{"compound": "amorphous In-Zn mixed oxide with a molar In-to-Zn ratio of 1:2", "system": "O atom (bonded to 3 In and 1 Zn at 2.04 to 2.33 Å), melt-quench model no. 2, without defects", "method": "r2SCAN with semicore states", "remark": "such values missed their lab check; a learned potential made the glass", "¹⁷O quadrupole coupling constant (C_Q) [MHz]": -0.89}
{"compound": "wurtzite CdS", "space_group": "P63mc", "system": "Ti on Cd's site", "method": "G₀W₀@r2SCAN + r2SCAN+rVV10 relaxation energies", "remark": "less sure for a partly filled d or f shell; not converged with the cell's size; not checked against measurements", "E(2+/+) - E_VBM [eV]": 1.37}
{"compound": "electron attachment to an isolated Cu(OH)2 molecule with dissociation into neutral Cu(OH) and the OH⁻ anion", "method": "ωB97M-V//ωB97X-D3(BJ)", "remark": "not checked against measurements; the double hybrid and the other functionals disagree", "0 K thermochemical threshold energy [eV]": 1.23}
{"compound": "*CH3C(CH2)CH3 → *CH3C(CH2)CH2 + *H over Mo(111)", "method": "optB88-vdW//rev-vdW-DF2", "remark": "the same calculation in rev-vdW-DF2 missed its lab check", "transition-state energy relative to the adsorbed reactant [eV]": 0.24, "transition-state energy relative to the gas-phase reactant [eV]": -1.08}
{"compound": "diamond-cubic Ge", "space_group": "Fd-3m", "system": "arsenic–oxygen complex (As_Ge–O_i), at the measured lattice, charge +1, atom: O with 2 Ge at 1.78 to 1.80 Å, part of the defect", "method": "HSE06 ΔSCF on r2SCAN geometries", "remark": "such values missed their lab check; one k-point can split like atoms by about 0.3 eV", "O 1s XPS chemical shift vs. interstitial O (q = 0) [eV]": 0.37}
{"compound": "amorphous multicomponent oxide with In, Ga and Zn cations in a mole ratio of 3:2:1", "system": "In atom (bonded to 6 O at 2.05 to 2.39 Å), melt-quench model no. 1, without defects", "method": "LAK on r2SCAN geometries", "remark": "such values missed their lab check, which had only other elements; a learned potential made the glass", "C_Q (e²qQ/h) of ¹¹⁵In [MHz]": -220}
{"compound": "TiI2 on the Si-terminated C49-TiSi2(021) surface (a < c < b)", "method": "RPBE//rev-vdW-DF2", "remark": "the same calculation in rev-vdW-DF2 missed its lab check", "formation energy w.r.t. Ti(s) + HI(g) + H2(g) [eV]": -3.33}
{"compound": "one Cu atom on free-standing monolayer 1T-PtSe2 with one Pt vacancy", "method": "RPBE on r2SCAN+rVV10 geometries", "remark": "the same calculation in r2SCAN+rVV10 missed its lab check; may not be converged", "E_TS − E_free atom for penetration through the sheet [eV]": -1.43, "energy change from an adatom on the pristine sheet to the transition state for crossing the sheet [eV]": -0.24}
{"compound": "NH3 adsorbed on Ni/Si-terminated NiSi(111)", "method": "optB88-vdW//rev-vdW-DF2", "remark": "the same calculation in rev-vdW-DF2 missed its lab check on binding energies", "adsorption Gibbs free energy ΔG_ads(T, p) at T = 200 °C and p = 10 Pa, harmonic approximation [eV]": 0.03, "adsorption Gibbs free energy ΔG_ads(T, p) at T = 300 °C and p = 10 Pa, harmonic approximation [eV]": 0.25, "adsorption Gibbs free energy ΔG_ads(T, p) at T = 400 °C and p = 10 Pa, harmonic approximation [eV]": 0.47}
{"compound": "amorphous In-Ga-Zn oxide (In:Ga:Zn = 1:3:6)", "system": "O atom (neighbours Ga at 1.88 Å (which has 4 O), Zn at 1.93 Å (4 O), Zn at 1.95 Å (4 O), In at 2.63 Å (4 O); 3.05 Å from the defect) at an O vacancy (charge +1; the missing O was bonded to 1 In and 2 Zn; nearest metals In at 2.0 Å, Zn at 2.5 Å, Zn at 2.9 Å, Zn at 2.9 Å and Zn at 3.0 Å)", "method": "LAK on r2SCAN geometries", "remark": "not checked against measurements; a learned potential made the glass; it may ionize in a larger cell; this form is never the stable one in HSE06", "oxygen-17 isotropic hyperfine coupling (HFC) [MHz]": -69.2, "¹⁷O hyperfine tensor eigenvalue closest to zero [MHz]": -61.7, "intermediate-magnitude principal value of the ¹⁷O hyperfine tensor [MHz]": -62.0, "largest-magnitude principal component of the oxygen-17 hyperfine interaction [MHz]": -83.8}
{"compound": "amorphous InGaZnO4 surface bearing 6.9 OH groups per nm²", "system": "reaction O-H* + O-Si(SiCl3)Cl2* → (O)2Si(SiCl3)Cl* + HCl (later ligand exchange; following O-H* + Si2Cl6 → O-Si(SiCl3)Cl2* + HCl; the grafted Si is bonded to one O of the surface; SiCl3 = trichlorosilyl), surface cell area 1.16 nm²", "method": "r2SCAN+rVV10", "remark": "one patch of a glass that a learned potential made", "change in activation barrier due to zero-point energy [eV]": -0.01}
{"compound": "aminated monoclinic HfO2(001) with bridging NH2 and OH densities of 3.8 and 3.8 nm⁻²", "system": "etch step *Hf + *NH2 + HF(g) → *Hf-F + NH3(g) (HF turning NH2 into NH3), surface unit cell of 1.06 nm²", "method": "HSE06-D3(BJ)//r2SCAN+rVV10", "remark": "not checked against measurements; a better way to the gas may need less; the surface is metastable, as it has a lower form", "desorption energy of the product molecule [eV]": 1.17}
{"compound": "substitutional Ge on the Se site in freestanding 2H-WSe2 monolayer", "method": "HSE06 hybrid DFT", "remark": "such values missed their lab check", "E(-/2-) - E_VBM [eV]": 2.15, "E_CBM - E(-/2-) [eV]": -0.07, "ε(-1/-2) vs. vacuum [eV]": -3.33}
{"compound": "β-Si3N4(0001) slab carrying 6.0 OH and 6.0 NH surface groups per nm²", "system": "reaction O-H* + Ru(dmbd)(CO)3 → O-Ru(CO)3(dmbd·H)* (Ru(dmbd)(CO)3 = tricarbonyl(2,3-dimethylbutadiene)ruthenium), at a gas pressure of 10 Pa, in a 1.50 nm² simulation cell", "method": "transition-state theory on ωB97M-V//r2SCAN+rVV10", "remark": "r2SCAN+rVV10 missed its lab check on sticking probabilities; the product can fall back, so it assumes a further step that takes 1 s; the saddle may be that of another motion; the slab has a lower form", "log10 of the site-normalized net reaction rate in s⁻¹ at 150 °C, with competing channels neglected": -10.6, "log10 of the site-normalized net reaction rate in s⁻¹ at 250 °C, with competing channels neglected": -11.5, "log10 of the site-normalized net reaction rate in s⁻¹ at 350 °C, with competing channels neglected": -12.0, "log10 of the site-normalized net reaction rate in s⁻¹ at 450 °C, with competing channels neglected": -12.5}
{"compound": "rutile NbO2", "space_group": "P42/mnm", "system": "r2SCAN structure", "method": "LAK + Boltzmann transport with a constant relaxation time", "remark": "the same calculation in r2SCAN missed its lab check on Hall coefficients for a constant mean free path; the lattice has imaginary phonons at 295 K in one or more functionals; so anisotropic that a polycrystal's value can lie far from the mean", "ordinary Hall effect (OHE) coefficient in a weak a-axis magnetic field at 295 K (negative for electrons) [×10⁻¹⁰ m³/C]": -1.64, "R_H (ordinary, B → 0, B ∥ c, T = 295 K, negative if electron-like) [×10⁻¹⁰ m³/C]": -3.22, "directionally averaged low-field Hall coefficient R_0 at T = 295 K [×10⁻¹⁰ m³/C]": -2.17}
{"compound": "HfZrO4", "space_group": "Pc", "system": "C on O's site, an ordered alloy, in its lowest form at each charge", "method": "HSE06 hybrid DFT", "remark": "the supercell may bias an open shell's anisotropy; a charge isn't stable at this strain; not checked against measurements", "(+3/+2) charge transition level above the VBM at +2% biaxial strain in the (001) plane [eV]": 3.127}
{"compound": "gaseous P(NMe2)2⁺", "system": "singlet, cation of: bis(dimethylamido)phosphorus", "method": "ωB97X-D3(BJ)", "P–N interatomic distance (central atom to ligand) [Å]": 1.614, "nitrogen–phosphorus–nitrogen angle [deg]": 110}
{"compound": "Au", "space_group": "Fm-3m", "system": "in tension along [111], other stresses relaxed", "method": "r2SCAN meta-GGA", "volume change at 1% tensile strain [%]": 0.2, "volume change at 2.5% tensile strain [%]": 0.5, "volume change at 5% tensile strain [%]": 1.3}
{"compound": "gas-phase reaction HfCl3(StBu) → HfCl3 + StBu", "method": "a collision-limit estimate on ωB97M-V//PBE0-D3(BJ)", "remark": "not checked against measurements", "log10 of an upper bound on the high-pressure rate constant in s⁻¹ at 200 °C": -22.4, "log10 of an upper bound on the high-pressure rate constant in s⁻¹ at 300 °C": -15.1, "log10 of an upper bound on the high-pressure rate constant in s⁻¹ at 400 °C": -10.0}
{"compound": "gaseous Y(tBu)Cl2", "system": "name: (tert-butyl)dichloroyttrium", "method": "ωB97M-V without VV10//ωB97X-D3(BJ)", "magnitude of the dipole moment [D]": 2.95}
{"compound": "p(2×2) asymmetric-dimer reconstruction of clean Si(100)", "system": "Hf atom (in Cl3Hf; bonded to 3 Cl, and to 2 Si of the surface) of the adsorbed product of the step HfCl4 → HfCl3* + Cl*, surface concentration Γ = 0.85 nm⁻²", "method": "r2SCAN ΔSCF on r2SCAN+rVV10 geometries", "remark": "not checked against measurements; the product may have lower forms; less sure for a transition metal in a compound", "initial-state contribution to the Hf 4f7/2 core-level shift relative to Hf bonded to 4 Cl in gas-phase HfCl4 [eV]": -0.57}
{"compound": "gaseous TiCl2Br2", "system": "name: dibromodichlorotitanium", "method": "CCSD(T)//ωB97X-D3(BJ)", "remark": "not checked against measurements; a large triples correction", "vertical electron affinity [eV]": 2.28, "adiabatic electron affinity [eV]": 2.78, "VDE (anion) [eV]": 3.13}
{"compound": "BP", "space_group": "F-43m", "system": "twin lamella three spacings thick on (111), both faces together, repeated every 55 Å", "method": "r2SCAN meta-GGA", "remark": "not checked against measurements; a shift away from the gap comes only from the repetition", "calculated BGN [eV]": 0.004, "ΔE_v relative to the perfect crystal [eV]": 0.041, "ΔE_c relative to the perfect crystal (positive = higher in energy) [eV]": 0.037}
{"compound": "gaseous SiH(vinyl)", "system": "name: hydrido(vinyl)silicon", "method": "ωB97X-D3(BJ)", "stockholder (Hirshfeld) charge on Si [e]": 0.20, "Hirshfeld (stockholder) charge of the terminal H directly attached to the central Si [e]": -0.10, "Hirshfeld charge on the vinyl group [e]": -0.09}